## Si3N4 on the polar faces of GaN, N atom (bonded to 4 Si at 1.86 to 1.95 Å; 3.2 Å from the defect's centre; 3.8 Å into the amorphous Si3N4 from the interface at the Ga face (0001) of GaN) at an N vacancy (charge +1; 5.3 Å into the amorphous Si3N4 from the interface at the N face (000-1) of GaN) in a stack
r2SCAN ΔSCF on HSE06 geometries results
remark: atoms' shifts narrowly missed their lab check; one small model of the interface; includes a wider rearrangement of the stack; atoms move off their sites; a bond of the stack has broken; includes this model's interface dipole
ΔEB(N 1s) with respect to the mean EB inside the GaN without the defect: 1.58 eV

## LaF3 bulk phase [P-3c1], etch reaction LaF3(s) + 3 iPrOH(g) → La(OiPr)3(g) + 3 HF(g)
ωB97M-V//r2SCAN+rVV10 results
remark: only r2SCAN+rVV10 has a lab check's verdict
overall reaction energy, normalised to the number of atoms removed: 6.64 eV

## bare α-Al2O3(0001), band of the Si-O stretch of O bonded to three Al and Si (mixed with the symmetric Al-O stretch of O bonded to three Al and Si; one mode per cell) at the reacting site after the step SiMe3Cl → SiMe3* + Cl*, 1.4 nm² cell
r2SCAN+rVV10 results
remark: such values missed their lab check in r2SCAN+rVV10; other bonds also changed, which the equation doesn't show; the product may have lower forms
harmonic normal-mode frequency: 770 cm^-1
harmonic frequency ω of the deuterated analog (D for H): 778 cm^-1

## C [Fd-3m], interstitial Cu, charge -2, 1 unpaired electron, no free-carrier scattering, 1e20 defects/cm³
r2SCAN + T-matrix and Boltzmann transport results
remark: this method missed its lab check on dopants that give free carriers; leaves out scattering by the defect's spin or reorientation
phonon thermal conductivity at 300 K with mean free paths limited to 20 nm by boundary scattering: 54.0 W/m-K
phonon thermal conductivity at 300 K with mean free paths limited to 100 nm by boundary scattering: 120 W/m-K
phonon thermal conductivity at 300 K with mean free paths limited to 1000 nm by boundary scattering: 190 W/m-K

## monoclinic Ga2O3, complex of a Li substitutional on Ga and a Zn substitutional on Ga, charge 0, spin 1/2, on the Ga site with 4 O at a mean 1.84 Å and the Ga site with 4 O at a mean 1.84 Å, about C1 symmetry, nucleus: O with 2 Ga at 1.87 to 1.98 Å and 1 Li at 1.93 Å, with the most spin
DD-PBE0 on HSE06 geometries results
a_iso(¹⁷O): -80.1 MHz
axial component of the ¹⁷O hyperfine tensor, (A∥ − A_iso)/2: -105 MHz
electric quadrupole interaction constant eQV_zz/h of O-17: -8.94 MHz
net unpaired spin inside the atomic Voronoi polyhedron: 0.663 electrons

## amorphous SiO2 with 4.1 OH per nm², band of the C-C stretch of CH2 bonded to C and Si (mixed with the C-C stretch of CH3 bonded to C; rock of CH3 bonded to C; one mode per cell) at the reacting site after the step O-H* + O-Si(nPr)Cl2* → (O)2Si(nPr)Cl* + HCl (earlier: Si(nPr)Cl3 binds at O-H and loses Cl as HCl), 1.5 nm² cell
DFT-PBEsol results
remark: not checked against measurements; one small patch, and a learned potential made the glass; the product may have lower forms; rough, from few k-points
total in-plane IR intensity per cell (both components added): 8.7 km/mol

## individual Ag atom on the (111) surface of Rh
RPBE results
remark: the same calculation in r2SCAN+rVV10 missed its lab check on metal adatoms
adatom binding energy relative to the free atom (negative = bound): -1.967 eV

## two-layer PtSSe on SnS2 heterostructure in the AbC AcB stacking, with S-Pt-Se sequence from the bottom in the top layer, stacking sequence read from the bottom up, capital letters denote anions, lattice-matched by strain
rev-vdW-DF2 results
remark: not checked against measurements
E_VBM − E_vac (top side): -5.592 eV
conduction band edge with respect to the vacuum level above the slab: -4.713 eV

## bulk Ge (Fd-3m) containing Zn_Ge defects at a site fraction of 1.56% (6.8×10²⁰ cm⁻³), periodically repeated neutral dopants, lattice constants fixed at the undoped r2SCAN values, no SOC, L-point conduction band edge
TASK on r2SCAN geometries results
remark: not checked against measurements
relative band velocity at EF (doped/undoped, with the dopant-array band-folding correction): 0.98
band-unfolding weight on the Fermi surface: 74 %
Zn band character at EF: 6.1 %
projected weight of the undoped band on the atom to be replaced, at the Fermi surface: 1.6 %

## clean GaN(0001) with N adatoms, strained by −1.5% in its plane, reaction 2 N (adatoms) → N2(g) (desorption of a group V dimer) at two adatoms in neighbouring hollows (bare N and bare N), not counting the cost of moving one adatom there from the 2×2 pattern, 1.02 nm² cell
r2SCAN+rVV10 results
remark: not checked against measurements; a spin crossing wasn't calculated; a structure isn't fully relaxed; its electronic state is in doubt; the forward barrier counts from a state in which a bond has already changed; the path was followed in a higher electronic state
activation energy from an intermediate: 2.84 eV

## formation of [Zr(C3H2O4)2(OH)(H2O)2]⁻ from aqueous [Zr(C3H2O4)2(H2O)4] with release of H2O and H⁺, ligand, in any protonation state: malonate
PBE0-D3(BJ)/SMD//B3LYP-D4 with 12 explicit outer waters results
remark: the same calculation in ωB97M-V/SMD missed its lab check; the method's mean absolute error on like measurements is 2.2 log units
dissociation constant (pKa, 25 °C): -1.1

## silicon vacancy close to the Si(001)/HfO2 interface, 1.6 Å into the Si from interface 2, the lower (001) face of Si against HfO2, at a site bonded to 4 Si, Fermi level at the VBM of Si, against Si
HISS results
remark: one site in one model; the defect moves or rebonds away from this site; includes a wider rearrangement of the stack; not converged with the cell's size; not checked against measurements
formation energy (q = +2): 0.93 eV
formation energy (q = +1): 1.36 eV